Task: estimate the MACE-MPA-0 (machine-learned potential) result for ordered Hf0.5Zr0.5N in P4/mmm.
Answer: elastic tensor component C44 99.60 GPa, isotropic Poisson ratio (VRH) 0.298, longitudinal acoustic velocity (polycrystalline average) 6.463 km s⁻¹, polycrystalline shear wave velocity 3.466 km s⁻¹ and Debye temperature derived from elastic moduli 504.2 K

Q: What does GFN1-xTB (tight binding) give for InAl2P2As in I-4m2?
A: The elastic tensor component C44 is 37.58 GPa, the isotropic Poisson ratio (VRH) is 0.327, the Vickers hardness HV from an empirical formula is 4.058 GPa, the longitudinal acoustic velocity (polycrystalline average) is 5.311 km s⁻¹, the polycrystalline shear wave velocity is 2.696 km s⁻¹ and the Debye temperature derived from elastic moduli is 316.9 K.

Task: estimate the PBEsol result for TlBiS2 in R-3m (at 2 GPa).
Answer: elastic tensor component C44 39.85 GPa, isotropic Poisson ratio (VRH) 0.296, longitudinal acoustic velocity (polycrystalline average) 3.425 km s⁻¹, polycrystalline shear wave velocity 1.844 km s⁻¹ and Debye temperature derived from elastic moduli 209.2 K

Q: What does PBEsol give for ilmenite-type magnesium metagermanate in R-3?
A: The elastic tensor component C44 is 85.62 GPa, the isotropic Poisson ratio (VRH) is 0.264, the longitudinal acoustic velocity (polycrystalline average) is 7.947 km s⁻¹, the polycrystalline shear wave velocity is 4.502 km s⁻¹ and the Debye temperature derived from elastic moduli is 697.0 K.
Experiment gives it a longitudinal speed of sound of 7.97 km/s (ilmenite structure, polycrystal) and a transverse speed of sound of 4.21 km/s (ilmenite structure, polycrystal).

Q: What does MACE-MPA-0 (machine-learned potential) give for SrGe4 in I4/mmm?
A: The elastic tensor component C44 is 9.70 GPa, the isotropic Poisson ratio (VRH) is 0.414, the longitudinal acoustic velocity (polycrystalline average) is 3.391 km s⁻¹, the polycrystalline shear wave velocity is 1.296 km s⁻¹ and the Debye temperature derived from elastic moduli is 153.1 K.

Q: What does SevenNet-0 (machine-learned potential) give for AuCuSn2 in P-3m1?
A: The elastic tensor component C44 is 19.19 GPa, the isotropic Poisson ratio (VRH) is 0.409, the longitudinal acoustic velocity (polycrystalline average) is 3.123 km s⁻¹, the polycrystalline shear wave velocity is 1.224 km s⁻¹ and the Debye temperature derived from elastic moduli is 149.0 K.

Q: What does PET-MAD-S 1.6 (machine-learned potential) give for Pb2ZnSe2Te in I4/mmm?
A: The elastic tensor component C44 is 5.77 GPa and the isotropic Poisson ratio (VRH) is 0.339.

Q: What does PET-OMAD-S (machine-learned potential) give for Zn2HgSeTe2 in I-4m2?
A: The elastic tensor component C44 is 28.80 GPa, the isotropic Poisson ratio (VRH) is 0.323, the longitudinal acoustic velocity (polycrystalline average) is 3.415 km s⁻¹, the polycrystalline shear wave velocity is 1.746 km s⁻¹ and the Debye temperature derived from elastic moduli is 191.6 K.

Q: What does PET-MAD-S 1.6 (machine-learned potential) give for Ta2NbCN2 in P-6m2?
A: The elastic tensor component C44 is 150.1 GPa, the isotropic Poisson ratio (VRH) is 0.229, the longitudinal acoustic velocity (polycrystalline average) is 6.446 km s⁻¹, the polycrystalline shear wave velocity is 3.824 km s⁻¹ and the Debye temperature derived from elastic moduli is 565.8 K.

Q: What does PBE give for periclase (magnesium oxide)?
A: The elastic tensor component C44 is 141.4 GPa, the isotropic Poisson ratio (VRH) is 0.189, the longitudinal acoustic velocity (polycrystalline average) is 9.400 km s⁻¹, the polycrystalline shear wave velocity is 5.824 km s⁻¹ and the Debye temperature derived from elastic moduli is 899.0 K.
In experiments on MgO (Fm-3m), the C44 is 148 GPa (single crystal, 298 K, adiabatic), the Poisson's ratio is 0.18 (cubic), the longitudinal speed of sound is 9.707 km/s (rock salt, 300 K, Hill average from single-crystal constants, ultrasonic pulse), the transverse speed of sound is 6.041 km/s and the Debye temperature is 936 K (periclase, from elastic constants, from room-temperature mean sound velocity).

Q: What does PET-OMat-S (machine-learned potential) give for LaMgBN in P4/nmm?
A: The elastic tensor component C44 is 39.46 GPa and the isotropic Poisson ratio (VRH) is 0.282.

Q: What does PBEsol give for zinc-blende aluminum arsenide in F-43m?
A: The elastic tensor component C44 is 51.33 GPa, the isotropic Poisson ratio (VRH) is 0.269, the Vickers hardness HV from an empirical formula is 5.977 GPa, the longitudinal acoustic velocity (polycrystalline average) is 5.819 km s⁻¹, the polycrystalline shear wave velocity is 3.273 km s⁻¹ and the Debye temperature derived from elastic moduli is 381.8 K.
In experiments on it, the C44 is 59.5 GPa (zinc blende, 300 K), the Poisson's ratio is 0.26 (zincblende), the microindentation hardness is 500 kgf/mm² (sphalerite), the longitudinal speed of sound is 5.7 km/s (approximate, derived from GaAs/AlAs superlattice line frequencies with elastic model, along growth axis, Raman folded acoustic phonons) and the Debye temperature is 417 K (sphalerite).